Simulation summary

We ran harmonic transition-state theory on optB88-vdW//rev-vdW-DF2 on the reaction Cu(acac)2* + H* → Cu(acac)* + Hacac* on Al/Cu-terminated θ-CuAl2(101) (Hacac: acetylacetone (enol), acac: acetylacetonate) (remark: the same calculation in rev-vdW-DF2 missed its lab check on barriers; the path may rise further; the barrier may be far too high, as the path may not begin at the reactant's lowest pose; only an estimate, as no saddle converged) and found that its log10 of the forward rate constant in s⁻¹ at 200 °C, per site at unit coverages is -1.8, its log10 of the forward rate constant in s⁻¹ at 300 °C, per site at unit coverages is 0.8, its log10 of the forward rate constant in s⁻¹ at 400 °C, per site at unit coverages is 2.6 and its log10 of the reverse rate constant in s⁻¹ at 300 °C, per site at unit coverages is 7.7.
We ran LAK on r²SCAN geometries on a Zn atom (bonded to 4 O; 2.87 Å from the defect) at an O vacancy (charge +2; the missing O was bonded to 1 In and 3 Zn; nearest metals Zn at 2.5 Å, In at 2.8 Å, Zn at 2.9 Å, Zn at 3.0 Å and Zn at 3.1 Å) in amorphous In-Zn oxide (In:Zn = 1:2) (remark: such values missed their lab check; a learned potential made the glass) and found that its ⁶⁷Zn NQCC (C_Q) is 32.5 MHz.
When gas-phase ligand exchange between VCl4 and Al(N(CH3)2)3 to form V(N(CH3)2)Cl3 and Al(N(CH3)2)2Cl is calculated with collision theory for hard spheres 5 Å across (remark: not checked against measurements; no saddle was found, and the real rate may be far lower; the pair may be trapped as a complex), the log10 of an upper limit on the rate constant (cm³ molecule⁻¹ s⁻¹) at 100 °C in the high-pressure limit is -9.6, the log10 of an upper limit on the rate constant (cm³ molecule⁻¹ s⁻¹) at 200 °C in the high-pressure limit is -9.6, the log10 of an upper limit on the rate constant (cm³ molecule⁻¹ s⁻¹) at 300 °C in the high-pressure limit is -9.5 and the log10 of an upper limit on the rate constant (cm³ molecule⁻¹ s⁻¹) at 400 °C in the high-pressure limit is -9.5.
When an O atom (bonded to 1 Ga and 3 Zn at 1.88 to 2.06 Å) in In-Ga-Zn oxide (amorphous, 2:1:2 metal atomic ratio) (quenched sample no. 5, free of defects) is calculated with HSE06 on r²SCAN geometries (remark: such values missed their lab check; a learned potential made the glass; the sign means little, as η is near 1), the ¹⁷O quadrupole coupling constant (C_Q) is 3.13 MHz.
We ran rev-vdW-DF2//r²SCAN+rVV10 on the reaction Ga(C2H5)2* → GaC2H5* + H* + C2H4(g) (β-hydride elimination; the group's β H atom goes to a surface Ga atom that is three or more bonds from its site) at two bonded surface atoms (Ga-H and As-Ga(C2H5)2) on otherwise adsorbate-free GaAs(110) surface (1.35 nm² surface cell) (remark: not checked against measurements) and found that its overall reaction energy, products separated is 1.26 eV, its reaction energy with products still adsorbed is 0.75 eV and its desorption energy of the gas-phase product is 0.51 eV.
We ran ωB97M-V//r²SCAN+rVV10 on the reaction YCl* + 2 F* → YF2Cl(g) at the added Y atom (originally bonded to 6 F) on YF3(010) with one added YF3 unit (1.66 nm² cell) (remark: not checked against measurements) and found that its E_des of the etch product is 3.39 eV.
When an ordered monolayer of the phosphonic acid C11H25O3P (R-PO(OH)2 → RPO3H* + H*, R = undecyl, H* on a surface anion) on bare rutile TiO2(110) (2.61 molecules per nm², 1 per cell) is calculated with BEEF-vdW on rev-vdW-DF2 geometries (remark: this kind of calculation missed its lab check; sensitive to the slab's thickness; such changes were mostly too negative), the vacuum level shift ΔE_vac on coating, excluding band bending is -1.04 eV.
When SiO2/GaN(1-100) interface with a nearby nitrogen vacancy (0.5 Å deep in GaN, measured from interface 1) is calculated with TASK (remark: one site in one model; one charge is only metastable; the same calculation in HSE06 missed its lab check), the energy of the -1/-2 transition level relative to the valence-band edge of GaN is 3.77 eV and the energy of the -2/-3 transition level relative to the valence-band edge of GaN is 4.37 eV.